| Compound | Symmetry | Case | Method | Average DOS within approximately ±0.4 eV of the Fermi level [states/eV per atom] |
|---|---|---|---|---|
| Cd3SnS4 | P4/mmm | - | HSE06 | 0.059 |
| ScAg2Zn | P4mm, No. 99 | - | optPBE-vdW | 0.648 |
| Pd3Au2In2Sn | R3m, No. 160 | substitutional Pt impurity at the Pd site (next to 4 Au, 4 In and 3 Pd), 16.7% Pt doping | GGA-PBEsol | 0.360 |
| TaWIr6 | P4/mmm | neutral Ir vacancy (site 2 of 2), 32-atom cell | HISS | 0.260 |